With r2SCAN, we obtain for the Ga(Zn) defect (14-fold site) in monoclinic LaPd4Zn8 in C2/m, No. 12 (1 in every 16 substituted) a unit cell dimension a of 10.33 Å, a b of 8.791 Å, a lattice parameter c of 5.430 Å, an average bond length at the dopant site (14 nearest neighbors) of 2.954 Å and a per-atom volume change ΔV/V_0 of 0.107 %.

With HSE06, we obtain for the neutral V(Hf) defect (7-fold site) in hexagonal Hf5Sn4 in P63/mcm, No. 193 (supercell of 36 atoms, under hafnium-rich conditions) (remark: doubtful: it includes the strain energy of another functional's geometry) a formation energy E_f of 2.01 eV.

Calculations on VW3 in Fm-3m with PBEsol+DMFT yield a largest local d moment surviving at long times in the paramagnet of 0.059 μB, a largest instantaneous d-shell moment m_inst of 1.787 μB and a mass enhancement m*/m of 1.064.

With SevenNet-0 (machine-learned potential), we obtain for tetragonal Ta3Nb4Mn in P4/mmm, No. 123 a single-crystal elastic constant C44 of 14.78 GPa, a Poisson's ratio from the Hill-averaged bulk and shear moduli of 0.450, an isotropic aggregate V_P of 4.401 km s⁻¹, a speed of sound (shear waves, polycrystal) of 1.333 km s⁻¹ and an elastic Debye temperature θ_D of 174.6 K.

With PBEsol, we obtain for the neutral Cu(i) defect in tetragonal GaN in P42/mnm, No. 136 (supercell of 32 atoms, under gallium-rich conditions) a formation energy E_f of 4.42 eV.

Calculations on a neutral P-on-Ge antisite in Ti4GeC2P in P-6m2 (32-atom cell, from the pure elements) with PBEsol yield a formation energy E_f of -0.34 eV.

Calculations on trigonal Sc3Rh2 in P-3m1, No. 164 with PBEsol yield a lowest q = 0 optical phonon frequency ν_opt (minus sign if imaginary) of 129.3 cm⁻¹.

Calculations on the neutral V(Y) defect (next to 3 Au and 4 Zn) in orthorhombic Y4Au3Zn in Pmm2, No. 25 (32 atoms per supercell, pure elements as reference) with PET-OMat-S (machine-learned potential) yield a formation energy E_f of 2.46 eV.